Co₇Ag (Fm3̄m) by GGA-PBEsol → enthalpy of formation 0.23 eV/atom
SrMgSe₂ (R3m) by PET-MAD-S 1.6 (machine-learned potential) → enthalpy of formation -1.83 eV/atom
Cs₂RbNbSe₃Te (Cm) by LDA → enthalpy of formation -1.03 eV/atom
AlPOS₃ (P1) by HSE → enthalpy of formation -1.13 eV/atom
LaCuAu₂ (I4/mmm) by r²SCAN → enthalpy of formation -0.46 eV/atom
Na₂BiInS₄ (P2/m) by r2SCAN+rVV10+SOC → enthalpy of formation -1.00 eV/atom
BaPtH₄ (Immm) by RPA@r2SCAN → enthalpy of formation -0.56 eV/atom
NbMoSe₃Te (P3m1) by rVV10 → enthalpy of formation -0.55 eV/atom
PdZn3 (P63/mmc) by PET-MAD-S 1.6 (machine-learned potential) → enthalpy of formation -0.36 eV/atom
TaW2ReP4 (C2) by GGA-PBEsol → enthalpy of formation -0.57 eV/atom
NaAgGa₂O₄ (R3̄m), 1 + 1 superlattice by r²SCAN → enthalpy of formation -1.60 eV/atom
In₅As₃Sb₂ (I4̄m2) by r²SCAN → enthalpy of formation -0.31 eV/atom
La2NiPtSi2 (Pc) by r²SCAN → enthalpy of formation -0.99 eV/atom
HfZrGa₂ (Amm2) by r²SCAN → enthalpy of formation -0.67 eV/atom
Tl₂PtBr₅Cl (I4mm) by GGA-PBEsol → enthalpy of formation -0.73 eV/atom
Sc2Si3Ge (R-3m) by AM05 → enthalpy of formation -0.37 eV/atom
Rb₄SSe (P4/mmm) by TM → enthalpy of formation -1.09 eV/atom
Hf₃Te₂Se (R32) by RPA@r2SCAN → enthalpy of formation -0.89 eV/atom
MgLaPt₂Al₂ (P3̄m1) by LDA → enthalpy of formation -0.95 eV/atom
In₅AlP₆ (P4̄m2) by GGA-PBEsol → enthalpy of formation -0.26 eV/atom
La₂In₂O₂Se₃S (Pmc2₁) by SevenNet-0 (machine-learned potential) → enthalpy of formation -1.70 eV/atom
BaCaScTaO6 (F-43m) by r²SCAN → enthalpy of formation -3.42 eV/atom
Hf3TiC2N2 (P4mm) by r²SCAN → enthalpy of formation -1.53 eV/atom
Ta₂O₅ (Cmmm), started as P2/m by LDA → enthalpy of formation -3.19 eV/atom; vs observed: Ta2O5 (phase not stated): formation enthalpy = -2091.6 kJ/mol, or -3.0969 eV/atom (298 K)
TaPdCu (P6̄m2) by MACE-MPA-0 (machine-learned potential) → enthalpy of formation -0.18 eV/atom
Ca₄Au₄AsP₃ (Imm2) by optB88-vdW → enthalpy of formation -0.94 eV/atom
SnGe4C (P3m1) by HSE → enthalpy of formation 0.58 eV/atom
PdPtH₆ (R3̄) by GGA-PBEsol → enthalpy of formation 0.03 eV/atom
In₃Al₂GaSb₆ (C2/m) by BLYP → enthalpy of formation 0.02 eV/atom
Hf₃PtZn₂ (P3̄m1) by SOGGA11 → enthalpy of formation -0.43 eV/atom
HfZrV10 (C2/m) by r2SCAN+SOC → enthalpy of formation 0.14 eV/atom
SnHg₅Se₅Te (P3m1) by OFR2 (remark: doubtful: it includes the strain energy of another functional's geometry) → enthalpy of formation -0.18 eV/atom